Calculated properties

[r2SCAN] CrRh5 (C2/m, monoclinic): volume = 13.7 Å³ per atom
[r2SCAN] FeCoB (Fmmm, orthorhombic): volume = 8.8 Å³ per atom
[r2SCAN] Mg16Ag23Zn8 (P2, monoclinic), non-spin-polarized: volume = 17.3 Å³ per atom
[r2SCAN+rVV10] Hg2TeS (Pna21): volume = 29.9 Å³ per atom